MPB, on r2SCAN+rVV10 with the gap of HSE06 predicts that monoclinic Cu2CdSiTe2S2 in C2 has a least pitch of two waveguides at 1550 nm of 1277 nm. MPB, on r2SCAN with the gap of HSE06 gives Zn3BeS4 in P-43m a least pitch of two waveguides at 1550 nm of 1913 nm. MPB, on r2SCAN+rVV10 with the gap of HSE06 predicts that monoclinic Cu2B2SeS3 in C2 has a least pitch of two waveguides at 1550 nm of 1374 nm. MPB, on r2SCAN with the gap of HSE06 gives monoclinic InGa2Te3 in C2/m a least pitch of two waveguides at 1550 nm of 1302 nm. MPB, on r2SCAN+rVV10 with the gap of HSE06 predicts that tetragonal ZnAlBS4 in I-4 has a least pitch of two waveguides at 1550 nm of 1900 nm. MPB, on r2SCAN with the gap of HSE06 gives tetragonal Al2SiTe in I-42d a least pitch of two waveguides at 1550 nm of 1159 nm.